gas-phase dissociative electron attachment e⁻ + SnCl2(NCMe) → SnCl(NCMe)⁻ (as loosely held pieces) + Cl, NCMe: acetonitrile; B2GP-PLYP-D3(BJ)//ωB97X-D3(BJ) (remark: not checked against measurements); thermodynamic threshold energy at 0 K: 2.74 eV
gas-phase reaction e + PbI3 → PbI2 + I⁺ + 2e; CCSD(T)//ωB97X-D3(BJ) (remark: not checked against measurements); thermodynamic threshold energy at 0 K: 10.75 eV
ordered Hf0.5Zr0.5O2 in Pc, H_{i}-C_{O} associate, polar orthorhombic phase, Hf and Zr in alternate (001) planes, charge -3, on the O site with 2 Hf at 2.13 to 2.25 Å and 2 Zr at 2.13 to 2.26 Å, atom: Hf with 1 H at 2.03 Å, 1 C at 2.10 Å and 6 O at 2.11 to 2.50 Å, 2.0 Å from the defect; r²SCAN ΔSCF (remark: such values missed their lab check, which had only other elements; the frozen core may make Hf's shifts 10 to 20% too large); Hf 4f core-electron binding energy shift (ΔCEBE) relative to the pristine lattice: -1.47 eV; initial-state contribution to the Hf 4f core-level shift relative to the perfect crystal: -1.04 eV; core-hole screening component of the hafnium 4f XPS chemical shift vs. the defect-free crystal: -0.43 eV
reaction Al(CH3)(Cp)* → Al(Cp)* + CH3* on Al-terminated Al3Ta(110); RPBE//rev-vdW-DF2 (remark: this method puts whole depositions too far uphill); reaction energy relative to isolated adsorbed species, without coadsorbate interactions: 0.10 eV
amorphous InZnO_x (In/Zn = 5/1), O atom (neighbours Zn at 1.99 Å (which has 4 O), In at 2.04 Å (4 O), In at 2.19 Å (6 O), In at 2.35 Å (6 O); 3.23 Å from the defect) at an O vacancy holding one H (charge +1; as H on metal; the missing O was bonded to 3 In and 1 Zn; nearest metals In at 2.0 Å, Zn at 2.5 Å, In at 2.6 Å, In at 2.8 Å and In at 3.0 Å); r2SCAN (remark: not checked against measurements; a learned potential made the glass; without the cell's charged background, about 0.2 eV higher per unit of positive charge; with the core hole its sign may differ); ΔE_B(O 1s, initial state) with respect to the pristine-film O average: 0.72 eV; initial-state O 1s core-level binding energy shift relative to the same atom in the defect-free structure: 0.58 eV
amorphous In-Ga-Zn oxide (In:Ga:Zn = 5:1:3), 17 O atoms (those within 4 Å of the defect) at an O vacancy holding one H (charge -1; as H on metal; the missing O was bonded to 2 In, 1 Ga and 1 Zn; nearest metals In at 1.8 Å, In at 1.9 Å, In at 2.7 Å, In at 3.3 Å and Ga at 3.6 Å); r2SCAN (remark: not checked against measurements; a learned potential made the glass; it may ionize in a larger cell; metals trap two of the electrons, and in HSE06 such forms are almost never as stable as charge +1; without the cell's charged background, about 0.2 eV higher per unit of positive charge); mean O 1s ΔBE (initial state, same atoms, defective minus defect-free): -0.11 eV
amorphous In-Ga oxide (In:Ga = 1:1), O atom (bonded to 1 In and 2 Ga; 3.79 Å from the defect) at interstitial H (charge +1; as a hydroxyl; nearest metals Ga at 2.4 Å, In at 2.7 Å, In at 2.8 Å, Ga at 3.1 Å and Ga at 3.3 Å); HSE06 on r²SCAN geometries (remark: such values missed their lab check; a learned potential made the glass); nuclear quadrupole coupling constant C_Q of ¹⁷O: 4.44 MHz
native oxide of tungsten, modeled as amorphous WO3 with 4.1 OH per nm², reaction RuO4 → RuO4 (which only trades O with the surface, and is left with no bond to it), supercell area of 1.46 nm²; r²SCAN+rVV10 (remark: not checked against measurements; a product has no bond to the surface, and might desorb; one patch of a glass that a learned potential made); reaction energy from the separated reactants to the adsorbed products: -0.60 eV